DFT results

| compound | symmetry | method | result |
|---|---|---|---|
| hexagonal LaPdPtIn | P-6m2, #187 | DFT (r2SCAN) | bare conduction-electron plasma energy E_p 4.48 eV; minimum Drude plasma frequency over polarization directions 3.05 eV; lowest plasmon excitation energy 11.58 eV; localized surface plasmon resonance quality factor −ε_1/ε_2 at 633 nm 0.45; solar-weighted absorptance of an optically thick sample 40 %; T_lum (film thickness 10 nm) 45 % |
| orthorhombic CuSbSe3 | Cmc21, #36 | r²SCAN+rVV10 | bare conduction-electron plasma energy E_p 2.32 eV; minimum Drude plasma frequency over polarization directions 1.51 eV; lowest plasmon excitation energy 18.21 eV; solar-weighted absorptance of an optically thick sample 58 %; T_lum (film thickness 10 nm) 55 %; spectral extent of optical hyperbolicity 0.00 eV |
| YPdAu2 | Fmmm | DFT (r2SCAN) | bare conduction-electron plasma energy E_p 5.23 eV; minimum Drude plasma frequency over polarization directions 4.77 eV; lowest plasmon excitation energy 10.33 eV; localized surface plasmon resonance quality factor −ε_1/ε_2 at 633 nm 0.25; solar-weighted absorptance of an optically thick sample 44 %; T_lum (film thickness 10 nm) 34 % |
| Y3RhCu2 | P4/mmm | DFT (r2SCAN) | bare conduction-electron plasma energy E_p 4.53 eV; minimum Drude plasma frequency over polarization directions 3.60 eV; lowest plasmon excitation energy 11.74 eV; localized surface plasmon resonance quality factor −ε_1/ε_2 at 633 nm 0.37; solar-weighted absorptance of an optically thick sample 40 %; T_lum (film thickness 10 nm) 46 % |